First-principles data

We ran transition-state theory on optB88-vdW//r2SCAN+rVV10 on HfCl4 adsorbed on a full inhibitor layer of benzotriazole (bound by benzotriazole + OH* → C6H4N3* + H2O; 4.2 per nm²), less one molecule per cell, on amorphous HfO2 with 6.7 OH per nm² (1.19 nm² cell) (remark: not checked against measurements; it binds more strongly between the inhibitors; one patch of a glass that a learned potential made; rates may be too high at low temperature; with estimated vibrations) and found that its Arrhenius activation energy of molecular desorption at 250 °C is 1.14 eV, its base-10 logarithm of the rate constant for desorption of the intact molecule in s⁻¹ at 150 °C is 5.3, its base-10 logarithm of the rate constant for desorption of the intact molecule in s⁻¹ at 250 °C is 7.9 and its base-10 logarithm of the rate constant for desorption of the intact molecule in s⁻¹ at 350 °C is 9.6. We ran transition-state theory on optB88-vdW//r2SCAN+rVV10 on bis(cyclopentadienyl)dimethylhafnium adsorbed on a full inhibitor layer of (dimethylamino)trimethylsilane (bound by SiMe3(NMe2) → SiC5H14N* + ½ H2; 1.9 per nm²), less one molecule per cell, on clean (0001) facet of Ru (1.57 nm² surface unit cell, gas-phase pressure of 10 Pa) (remark: not checked against measurements; the inhibitors move aside, over an unknown barrier; with estimated vibrations) and found that its log10 θeq of the intact molecule at 250 °C, neglecting reactions is -4.0. We ran transition-state theory on rev-vdW-DF2//r2SCAN+rVV10 on MoO2Cl2 adsorbed on a full inhibitor layer of butylphosphonic acid (bound by BuPO3H2 → PC4H10O3* + ½ H2; 5.4 per nm²), less one molecule per cell, on clean (0001) facet of Co (1.47 nm² surface unit cell, gas-phase pressure of 10 Pa) (remark: not checked against measurements; it binds more strongly between the inhibitors; rates may be too high at low temperature; with estimated vibrations) and found that its log10 θeq of the intact molecule at 400 °C, neglecting reactions is -8.3. We ran r2SCAN+rVV10 on the reaction Mo(cht)(CO)3 → Mo(cht)(CO)2* + CO* (Mo(cht)(CO)3 = tricarbonyl(cycloheptatriene)molybdenum) at a full inhibitor layer of butylphosphonic acid (bound by BuPO3H2 → PC4H10O3* + ½ H2; 5.4 per nm²) on clean (110) facet of W (1.48 nm² of surface per supercell) (remark: not checked against measurements; a structure isn't fully relaxed; from a constrained structure, not a true saddle) and found that its transition-state energy referenced to the reactants at infinite separation is 8.02 eV, its barrier height measured from the adsorbed state is 8.68 eV and its ETS(inhibited) − ETS(uninhibited), each at its best site is 14.09 eV. When the reaction MoCl5 → MoCl4* + Cl* at a full inhibitor layer of benzoic acid (bound by PhCOOH → C7H5O2* + ½ H2; 5.6 per nm²), less one molecule per cell, on bare TiN(100) (1.78 nm² cell) is calculated with r2SCAN+rVV10 (remark: not checked against measurements), the energy change of reaction from isolated reactants to adsorbed products is -1.99 eV. When MoCl5 adsorbed on a full inhibitor layer of phenol (bound by phenol + OH* → C6H5O* + H2O; 4.1 per nm²), less one molecule per cell, on a-SiO2 (4.1 OH/nm²) (1.45 nm² surface unit cell, gas-phase pressure of 10 Pa) is calculated with transition-state theory on optB88-vdW//r2SCAN+rVV10 (remark: not checked against measurements; one patch of a glass that a learned potential made; the slab has a lower form; with estimated vibrations), the log10 θeq of the intact molecule at 400 °C, neglecting reactions is -7.0. We ran r2SCAN+rVV10 on pentakis(dimethylamido)tantalum adsorbed on a full inhibitor layer of aniline (bound by aniline → C6H6N* + ½ H2; 5.4 per nm²), less one molecule per cell, on clean (111) facet of Cu (1.48 nm² of surface per supercell) (remark: not checked against measurements) and found that its adsorption energy for molecular (undissociated) adsorption, negative if favourable is -0.67 eV.